Simulation summary

At the r2SCAN meta-GGA level, Re on Hf's site in monoclinic HfO2 [P21/c] (charge +3) (remark: such values missed their lab check) shows an O 1s BE shift vs. defect-free bulk in the initial-state approximation (single atom 2.2 Å from the defect centre, higher-valued of 2 environments at this distance) of 1.31 eV, an initial-state O 1s core-level binding energy shift relative to the pristine crystal for an atom 3.6 Å from the defect center of 0.54 eV and an initial-state O 1s core-level binding energy shift relative to the pristine crystal for an atom 4.4 Å from the defect center of 0.78 eV.
At the r2SCAN meta-GGA level, O-site C next to Ga-site Ti (C_{O}–Ti_{Ga}) in monoclinic Ga2O3 (q = -1, sites: O (4 Ga at 1.87–2.07 Å) and Ga (6 O at 1.94–2.07 Å)) (remark: such values missed their lab check) shows an O 1s binding energy shift from the defect-free crystal in the initial-state approximation, for one atom 2.2 Å from the defect centre (lower value of 2 site types at this distance) of -0.77 eV, an O 1s BE shift vs. defect-free bulk in the initial-state approximation (single atom 2.2 Å from the defect centre, higher-valued of 2 environments at this distance) of -0.28 eV, an initial-state O 1s core-level binding energy shift relative to the pristine crystal for an atom 2.3 Å from the defect center of -0.21 eV, an initial-state O 1s core-level binding energy shift relative to the pristine crystal for an atom 2.5 Å from the defect center of -0.49 eV, an initial-state O 1s core-level shift (CLS, binding-energy scale) from the perfect lattice for one atom in the shell 3.1 Å from the defect center, ranked 3rd of the shell's 3 site classes by decreasing value of -0.80 eV and an O 1s BE(defective) − BE(pristine), initial state only, single atom, 2nd highest value of 3 kinds of site at 3.1 Å from the defect centre of -0.67 eV.
At the r2SCAN meta-GGA level, O-site N next to Hf-site Sc (N_{O}–Sc_{Hf}) in HfZrO4 [Pc, No. 7] (ferroelectric orthorhombic phase with alternating (001) planes of Hf and Zr, q = +2, at the O site neighboring 2 Hf at 2.04–2.13 Å and 1 Zr at 2.17 Å) (remark: such values missed their lab check) shows an initial-state O 1s core-level binding energy shift relative to the pristine crystal for an atom 1.6 Å from the defect center of 2.22 eV, an initial-state O 1s core-level binding energy shift relative to the pristine crystal for an atom 1.8 Å from the defect center of 2.19 eV, an initial-state O 1s core-level binding energy shift relative to the pristine crystal for an atom 2.3 Å from the defect center of 0.31 eV, an initial-state O 1s core-level binding energy shift relative to the pristine crystal for an atom 2.6 Å from the defect center of 0.28 eV, an initial-state O 1s core-level binding energy shift relative to the pristine crystal for an atom 3.0 Å from the defect center of 0.34 eV and an average initial-state O 1s core-level shift (CLS, binding-energy scale) from pristine bulk for 2 atoms in the shell 3.2 Å from the defect center, lower in value of the shell's 2 environments of 0.25 eV.
At the r2SCAN meta-GGA level, Zr-site Mg next to Zr-site Y (Mg_{Zr}–Y_{Zr}) in monoclinic ZrO2 [P2_1/c, No. 14] (charge state -1) (remark: such values missed their lab check) shows an initial-state O 1s core-level binding-energy shift relative to the perfect crystal (single atom 2.9 Å from the defect center, highest value among 3 inequivalent sites at that distance) of 2.14 eV, an initial-state O 1s core-level binding energy shift relative to the pristine crystal for an atom 3.1 Å from the defect center of -0.36 eV, an O 1s binding energy shift from the defect-free crystal in the initial-state approximation, for one atom 3.2 Å from the defect centre (lower value of 2 site types at this distance) of -0.51 eV, an O 1s BE shift vs. defect-free bulk in the initial-state approximation (single atom 3.2 Å from the defect centre, higher-valued of 2 environments at this distance) of -0.26 eV, an O 1s binding energy shift from the defect-free crystal in the initial-state approximation, for one atom 3.9 Å from the defect centre (lower value of 2 site types at this distance) of -0.37 eV and an O 1s BE shift vs. defect-free bulk in the initial-state approximation (single atom 3.9 Å from the defect centre, higher-valued of 2 environments at this distance) of -0.27 eV.
According to r2SCAN meta-GGA, Al-site La next to Al-site Si (La_{Al}–Si_{Al}) in sapphire (Al2O3) (charge state -1) (remark: such values missed their lab check) has an initial-state O 1s core-level binding energy shift relative to the pristine crystal for an atom 4.2 Å from the defect center of -0.81 eV.
According to r2SCAN meta-GGA, a Si-on-Hf antisite defect next to a Si-on-Hf antisite defect (Si_{Hf}–Si_{Hf}) in zircon-type HfSiO4 (charge state 0) (remark: such values missed their lab check) has an average initial-state O 1s core-level shift (CLS, binding-energy scale) from pristine bulk for 2 atoms in the shell 3.7 Å from the defect center, higher in value of the shell's 2 environments of 0.86 eV.
According to r2SCAN meta-GGA, In-site Ga next to In-site Si (Ga_{In}–Si_{In}) in cubic In2O3 (+1 charge state, on the indium site with 6 oxygen neighbors between 2.13 and 2.23 Å) (remark: such values missed their lab check) has an initial-state O 1s core-level binding energy shift relative to the pristine crystal for an atom 1.3 Å from the defect center of 0.34 eV, an initial-state O 1s core-level binding energy shift relative to the pristine crystal for an atom 1.5 Å from the defect center of -0.22 eV, an initial-state O 1s core-level binding energy shift relative to the pristine crystal for an atom 2.3 Å from the defect center of 0.48 eV, an initial-state O 1s core-level binding energy shift relative to the pristine crystal for an atom 2.5 Å from the defect center of 0.48 eV, an initial-state O 1s core-level binding energy shift relative to the pristine crystal for an atom 2.7 Å from the defect center of 0.37 eV and an initial-state O 1s core-level binding energy shift relative to the pristine crystal for an atom 2.8 Å from the defect center of 0.44 eV.
At the r2SCAN meta-GGA level, La-site Al next to La-site Si (Al_{La}–Si_{La}) in A-type La2O3 (charge state -1) (remark: such values missed their lab check) shows an initial-state O 1s core-level binding energy shift relative to the pristine crystal for an atom 1.5 Å from the defect center of -0.40 eV, an O 1s binding energy shift from the defect-free crystal in the initial-state approximation, for one atom 2.5 Å from the defect centre (lower value of 2 site types at this distance) of -0.38 eV, an O 1s BE shift vs. defect-free bulk in the initial-state approximation (single atom 2.5 Å from the defect centre, higher-valued of 2 environments at this distance) of 0.39 eV, an initial-state O 1s core-level binding energy shift relative to the pristine crystal for an atom 2.9 Å from the defect center of -0.03 eV, an initial-state O 1s core-level binding energy shift relative to the pristine crystal for an atom 3.3 Å from the defect center of 0.09 eV and an initial-state O 1s core-level binding energy shift relative to the pristine crystal for an atom 3.4 Å from the defect center of 0.37 eV.
At the r2SCAN meta-GGA level, Ge-site P next to a missing Ge atom (P_{Ge}–v_{Ge}) in α-quartz GeO2 [P3_121, No. 152] (charge state -1) (remark: such values missed their lab check) shows an initial-state O 1s core-level binding energy shift relative to the pristine crystal for an atom 1.3 Å from the defect center of 0.67 eV, an initial-state O 1s core-level binding energy shift relative to the pristine crystal for an atom 1.6 Å from the defect center of -2.56 eV, an initial-state O 1s core-level binding energy shift relative to the pristine crystal for an atom 2.3 Å from the defect center of 0.89 eV, an initial-state O 1s core-level binding energy shift relative to the pristine crystal for an atom 2.7 Å from the defect center of -1.71 eV, an initial-state Ge 2p core-level binding energy shift relative to the pristine crystal for an atom 2.9 Å from the defect center of -0.36 eV and an initial-state O 1s core-level binding energy shift relative to the pristine crystal for an atom 3.1 Å from the defect center of -0.61 eV.